r²SCAN run on ordered BaScCuTe1.5Se1.5 (space group Cm, #8) finished: formation energy from the elements = -1.53 eV atom⁻¹
rVV10 run on Mo2NbSSe5 (space group Cm, #8) finished: formation energy from the elements = -0.73 eV atom⁻¹
AM05 run on GaScSi2O7 (space group C2, #5) (remark: doubtful: it includes the strain energy of another functional's geometry) finished: formation energy from the elements = -2.72 eV atom⁻¹
PET-OMat-S (machine-learned potential) run on Sr2Pt2Sb3As (space group Amm2) finished: formation energy from the elements = -0.76 eV atom⁻¹
HSE06+D3(BJ) run on Pt3TeS5 (space group Cm, #8) (remark: doubtful: it includes the strain energy of another functional's geometry) finished: formation energy from the elements = -0.48 eV atom⁻¹
PET-OMat-S+D3(BJ) (machine-learned potential) run on Rb3RhH6 (space group Fm-3m) finished: formation energy from the elements = -0.36 eV atom⁻¹
r²SCAN+D3(BJ) run on Tl3Al3Se4Te2 (space group Cm) finished: formation energy from the elements = -0.44 eV atom⁻¹
PET-OMAD-S (machine-learned potential) run on MoYN3 (space group Ama2, #40) finished: formation energy from the elements = -1.01 eV atom⁻¹
MACE-MPA-0 (machine-learned potential) run on TaNbAu (space group Ima2) finished: formation energy from the elements = 0.12 eV atom⁻¹
r²SCAN run on LaInZnTeSe2 (space group Pm) finished: formation energy from the elements = -1.16 eV atom⁻¹
LDA run on ordered TiPtGe0.5Si0.5 (space group R3m, #160) finished: formation energy from the elements = -0.95 eV atom⁻¹
r²SCAN run on Co2Fe7WVTi (space group Cm, #8) (remark: doubtful: it includes the strain energy of another functional's geometry) finished: formation energy from the elements = 0.18 eV atom⁻¹
r²SCAN+SOC run on Zr2N2Te (space group P6_3/mmc, #194) (remark: doubtful: it includes the strain energy of another functional's geometry) finished: formation energy from the elements = -1.66 eV atom⁻¹
r²SCAN run on MoTaS4 (space group Pmma, #51) (remark: doubtful: it includes the strain energy of another functional's geometry) finished: formation energy from the elements = -1.10 eV atom⁻¹
r²SCAN run on Pd2Yb (space group Fd-3m, #227) (remark: doubtful: two programs disagree under PBEsol) finished: formation energy from the elements = -0.93 eV atom⁻¹
PET-MAD-S 1.6 (machine-learned potential) run on AgAuLaGe2 (space group I-4m2, #119) finished: formation energy from the elements = -0.58 eV atom⁻¹